First-principles data

With GGA-PBEsol, we obtain for Al$_2$GaYN$_4$ (space group #12) (on the lattice of YScAl2N4) an average distance from each atom to its closest neighbor of 2.067 Å and a mean distance d$_{avg}$ of the 6 nearest atoms from the Ga site of 2.203 Å.

With DFT-LDA, we obtain for FeMgO$_2$ (space group #47) (+1% biaxial strain in the (001) plane, other dimensions held) a maximum site-projected spin moment of 3.275 μ_B, a strain energy of 2.190 meV per atom and an average in-plane stress (tensile positive) of 4.373 GPa.

Calculations on Co$_3$Ir$_3$MoNb (space group #6) with GGA-PBE yield a mass per unit volume of 14.53 g/cm³, an average distance from each atom to its closest neighbor of 2.601 Å, a lattice parameter along the a axis of 5.370 Å, a lattice constant b of 4.289 Å, a lattice parameter c of 5.385 Å and a cell angle beta (conventional cell) of 119.7 degrees.

Calculations on zinc-blende carborundum (-1% biaxial strain in the (111) plane) with HSE yield a theoretical bandgap of 2.32 eV. When unstrained SiC (β (cubic, 3C), F-43m) is measured, the band gap is 2.3 eV.

Calculations on Ni$_2$CoFe (space group #25) (-1% biaxial strain in the (001) plane) with GGA-PBE yield a net magnetization of 1.37 μB per atom.

With r2SCAN+D3(BJ), we obtain for ordered WSe$_{0.25}$Te$_{1.75}$ (space group #6) (+4.5% biaxial strain in the (001) plane) a lattice parameter along the a axis of 6.485 Å, a lattice constant b of 3.629 Å, a lattice parameter c of 13.40 Å, a mass per unit volume of 8.996 g/cm³, an average distance from each atom to its closest neighbor of 2.729 Å and a shortest center-to-vertex distance in the W coordination polyhedron of 2.659 Å.

Calculations on Zr$_4$HfC$_2$N$_3$ (space group #166) with TPSS yield a N(E) within ~0.2 eV of E$_F$ of 0.242 states/eV per atom.

With DFT-LDA, we obtain for TiAsCl (space group #156) (-0.5% biaxial strain in the (0001) plane) a mean atomic volume of 19.4 Å^3/atom.

Calculations on Pb5Si6 (space group C2/c) (at 6 GPa) with PET-OMat-S (machine-learned potential) yield a mean atomic volume of 22.3 Å^3/atom.

Calculations on Li6S2HBr (space group C2) with optB88-vdW yield a harmonic mean of the directional hole effective masses of 1.376 m₀.

Calculations on Cs4CdAsP (space group R3m) with GGA-PBEsol (remark: without LO-TO splitting) yield a highest Γ-point phonon frequency of 328 cm-1.

With r²SCAN, we obtain for Na2AgCrO3 (space group P-1) a maximum site-projected spin moment of 2.860 μ_B.

Calculations on Al2SbBi (space group R3m) with DFT-LDA yield a lattice parameter along the a axis of 4.393 Å, a lattice parameter c of 21.53 Å, a mass per unit volume of 5.326 g/cm³ and an average distance from each atom to its closest neighbor of 2.675 Å.

Calculations on Ga3AlAs4 (space group P3m1) (-0.75% uniaxial strain along [0001]) with GGA-PBEsol yield a mean atomic volume of 22.9 Å^3/atom.

Calculations on LiRbH$_2$O$_2$ (space group #6) with GGA-PBEsol yield a mean atomic volume of 13.7 Å^3/atom.

Calculations on ε-iron monosilicide (-0.8% biaxial strain in the (001) plane) with HSEsol (remark: doubtful: the k-points may have missed a band edge, or a crossing of bands) yield a theoretical bandgap of 1.42 eV. Experimentally, unstrained FeSi (B20 (ε), P213) has a band gap of 0.05 eV.